Simulation summary

gas-phase ion-pair formation e⁻ + InMe2(vinyl) → InMe(vinyl)⁺ + CH3⁻ + e⁻; PBE0-D3(BJ)//ωB97X-D3(BJ) (remark: not checked against measurements); E_th (thermochemical, 0 K): 8.57 eV